First-principles data

With r2SCAN ΔSCF on r2SCAN+rVV10 geometries, we obtain for an F atom (bonded to Ta; 3.1 Å above the adsorbate-free surface's top heavy atom; one of 2 alike) of intact adsorbed TaF5 on adsorbate-free Ir(111) (coverage 0.98 per nm²) (remark: its lab check passed, but had no case like this) a BE(F 1s) relative to the Fermi edge with single-line experimental calibration of 684.43 eV. Calculations on the elementary step SiCl3OCH(CH3)2* → SiCl2OCH(CH3)2* + Cl* at the Si/Ti-terminated (0001) surface of Ti5Si3 with rev-vdW-DF2 (remark: not checked against measurements; the program warned about an electronic state) yield a reaction energy with each species adsorbed separately of -2.31 eV. Calculations on the Si-O hydrolysis step in acidic wet etching of SiGe (modeled by the Si(GeH3)3-OH cluster) with aqueous H3O⁺ (3 further explicit waters, etchant at 1 mol/L, associative path) with ωB97M-V/SMD//B3LYP-D4 (remark: this method missed its lab check; the change with temperature is unreliable; probably too high, as the hydronium must stay beside the bond) yield a ΔG‡ at 80 °C (maximum rise in G from the reactants or any prior minimum) of 71.9 kJ/mol, a log10 of the pseudo-first-order Eyring rate constant per bond in s⁻¹ at 80 °C and 1 mol/L etchant of 2.2, a ΔG‡ at 160 °C (maximum rise in G from the reactants or any prior minimum) of 86.3 kJ/mol and a log10 of the pseudo-first-order Eyring rate constant per bond in s⁻¹ at 160 °C and 1 mol/L etchant of 2.6. With rev-vdW-DF2, we obtain for SiH3SiH2SiH2 adsorbed on a silicon-terminated Mo3Si(110) slab precovered with 5.9 iodine atoms per nm² (1.35 nm² cell) a Bader charge on the adsorbate (net) of 0.06 e, a Δφ on adsorption of 0.20 eV and a highest unscaled harmonic adsorbate frequency ω_max of 2177 cm-1. Calculations on tetragonal TiO2 (space group P4_2/mnm, no. 136) (rutile-type structure, in shear on (010) along [001], other stresses relaxed) with r2SCAN yield a stored elastic energy under 1.4% shear deformation of 0.8 meV per atom. With HSE06 on r2SCAN geometries, we obtain for Pmc21 MgZnO2 doped with 2.6×10^21 cm^-3 Sn on Mg sites (12.5% substitution) (ordered alloy, periodic array of neutral dopants, at the undoped r2SCAN lattice, no spin-orbit coupling) (remark: not checked against measurements) a calculated bandgap of the undoped material of 3.845 eV. With LAK on r2SCAN geometries, we obtain for an O atom (bonded to 3 In and 1 Zn; 3.08 Å from the defect) at an O vacancy (charge 0; the missing O was bonded to 3 In; nearest metals In at 2.1 Å, In at 2.2 Å, In at 2.8 Å, In at 3.6 Å and In at 3.6 Å) in amorphous multicomponent oxide with In, Ga and Zn cations in a mole ratio of 10:1:1 (remark: such values missed their lab check; a learned potential made the glass; it may ionize in a larger cell; includes a lasting rearrangement of the glass) a C_Q(¹⁷O) of -2.59 MHz. Calculations on a Ga atom (with a share of the trapped electrons; neighbours O at 1.87, 1.91 and 1.96 Å; nearest metal Ga at 2.66 Å; 1.73 Å from the defect) at an O vacancy (charge 0; the missing O was bonded to 1 In and 2 Ga; nearest metals Ga at 1.5 Å, Ga at 1.7 Å, In at 2.2 Å, Ga at 3.5 Å and Ga at 3.6 Å) in a-In-Ga-O (cation ratio In:Ga = 1:5) with r2SCAN (remark: not checked against measurements; a learned potential made the glass; with the core hole its sign may differ) yield a Ga 1s binding energy shift in the initial-state approximation, relative to the Ga mean in the pristine film of 0.17 eV and a Ga 1s binding energy shift without final-state effects, relative to the same atom in the absence of the defect of 0.28 eV. With r2SCAN, we obtain for Be on Al's site in YAG (Y3Al5O12) (space group Ia-3d) (on the 24d site with 4 O neighbours at a mean 1.77 Å) (remark: this charge state isn't settled) a Bader charge on Be for defect charge state q = +2 of 1.75 e and a Bader charge on Be for defect charge state q = -1 of 1.76 e. Calculations on CH3CH(CH3)OH* on tmm-precovered Ru(0001) (2.9 tmm/nm²) (1.02 nm² cell, tmm: trimethylenemethane) with RPBE//rev-vdW-DF2 (remark: the same calculation in rev-vdW-DF2 missed its lab check on clean surfaces) yield a surface binding energy of the adsorbate, Eb (negative if bound) of 0.10 eV. With rev-vdW-DF2, we obtain for SiBr3CH3* decomposition to SiBr3* and CH3* over the Si-terminated (210) facet of TiSi (lattice parameters ordered b < c < a) (remark: this method missed its lab check; only an estimate, as no saddle converged) an energy barrier for the surface reaction from the adsorbed initial state of 0.68 eV and a transition-state energy referenced to the vapour-phase reactant of -0.09 eV. With HISS, we obtain for scandium on the hafnium site in ZrHfO4 (space group Pc, no. 7) (net spin 2 μB at charge +1 and 1 μB at charge 0) (remark: the same atoms are lower as another defect; such values missed their lab check) an emission linewidth at 0 K for electron capture by the +1 charge state of 0.59 eV. Calculations on the reaction MoH2(EtCp)2* → MoH2(EtCp)* + (EtCp)* on Mo(110) precovered with 9.1 H per nm² (1.75 nm² cell) with harmonic transition-state theory on RPBE//rev-vdW-DF2 (remark: an adsorbate's ring lies on the surface, and has nearly left its metal; only an estimate, as no saddle converged; may be too fast, as any rise to the separated fragments isn't counted) yield a decadic logarithm of the forward rate coefficient in s⁻¹ at 200 °C of 7.6, a decadic logarithm of the forward rate coefficient in s⁻¹ at 300 °C of 8.5 and a decadic logarithm of the forward rate coefficient in s⁻¹ at 400 °C of 9.2. With r2SCAN with HSE06 band edges, we obtain for bromine on the oxygen site in ferroelectric TaLiO3 (with the pure elements as reservoirs) (remark: not checked against measurements) a formation energy ΔEf with the Fermi level at the center of the bandgap of 4.03 eV and a stable charge state q at midgap EF of 1 e. With HSE06, we obtain for the palladium interstitial in cubic BAs (space group F-43m, no. 216) (with the pure elements as reservoirs) (remark: a lower state may be missing; a hybrid suits this metal reservoir poorly; not checked against measurements) a formation energy ΔEf with the Fermi level at the center of the bandgap of 4.06 eV, a stable charge state q at midgap EF of 0.00 e and an E_form at the VBM (q = 0) of 4.06 eV. With B2GP-PLYP-D3(BJ)//ωB97X-D3(BJ), we obtain for gaseous NiMe2(tmeda) (name: dimethyl(tetramethylethylenediamine)nickel) an Eel(S = 1) − Eel(S = 0) of 0.81 eV. Calculations on a Zn atom (bonded to 5 O at 1.98 to 2.47 Å) in amorphous In-Ga-Zn oxide (In:Ga:Zn = 5:1:6) (defect-free, quenched sample 6) with r2SCAN (remark: such values missed their lab check; a learned potential made the glass) yield a nuclear quadrupole coupling constant C_Q of ⁶⁷Zn of -22.6 MHz and an electric-field-gradient (EFG) asymmetry η of 0.77. Calculations on Re_Ta at the 1/2⟨111⟩ screw dislocation in cubic Ta (space group Im-3m, no. 229) (Burgers vector 1/2⟨111⟩, line along ⟨111⟩, one defect per 8.5 Å of line) with PBEsol yield a nearest-neighbor distance of Re at the dislocation core of 2.72 Å, a net charge of Re at the dislocation core from Löwdin population analysis of 0.19 e, a lowest-energy site to core center distance of 5.8 Å and an excess Voronoi volume of the lowest-energy site, evaluated in the undecorated dislocation core of -0.3 %. Calculations on an ordered monolayer of the amine C8H19N (R-NH2 → RNH2*, R = octyl) on bare Au(111) substrate (5.49 molecules per nm², 2 per cell) with rev-vdW-DF2 (remark: not checked against measurements; without the herringbone reconstruction) yield a bare-surface work function Φ0 of 5.48 eV. Calculations on a Zn atom (bonded to 4 O; 2.66 Å from the defect) at interstitial H (charge -1; as a hydroxyl; nearest metals Zn at 2.3 Å, Zn at 2.4 Å, Zn at 2.4 Å, Zn at 2.7 Å and Ga at 2.9 Å) in a-Ga-Zn-O (cation ratio Ga:Zn = 1:2) with LAK on r2SCAN geometries (remark: such values missed their lab check; a learned potential made the glass; it may ionize in a larger cell; metals trap two of the electrons, and in HSE06 such forms are almost never as stable as charge +1; includes a lasting rearrangement of the glass) yield a nuclear quadrupole coupling constant C_Q of ⁶⁷Zn of -7.0 MHz. With r2SCAN+rVV10, we obtain for cation–anion codoped Pca2₁ HfO2 (Gd on 6.25% of cation sites, F on 3.12% of anion sites) (stress-free, one quasi-random Hf30Gd2O62F2 cell, uniform polarization reversal with oxygen crossing the cation planes, through Pbcm) a mean anion–cation relative displacement of 0.708 Å and a path-averaged effective charge of an anion of -1.98 e. With ωB97X-D3(BJ), we obtain for the homogeneous gas reaction in which ReF6 and AlI3 swap ligands to yield ReF5I and AlFI2 a transition-state entropy at 298 K and 1 bar (relative to the separated reactants, doublet path, step 2 of 2) of -182.1 J/(mol K) and a zero-point contribution to the transition-state enthalpy (relative to the separated reactants, doublet path, step 2 of 2) of 6.0 kJ/mol. With r2SCAN, we obtain for the sulfur interstitial in zinc-blende BN (in the lowest form on its migration path) (remark: not checked against measurements) a relaxation volume in charge state 0 of 20.1 Å3. With rev-vdW-DF2//r2SCAN+rVV10, we obtain for the etch step O3(g) → O (on 1 C) + O2 (on 1 C) (O3 breaking its O-O bond) on bare diamond(100), with symmetric dimers (2×1) (1.01 nm² cell) (remark: not checked against measurements; its electronic state is in doubt; r2SCAN+rVV10's magnetism here may be an artefact) a product energy with respect to the separated reactants of -4.31 eV.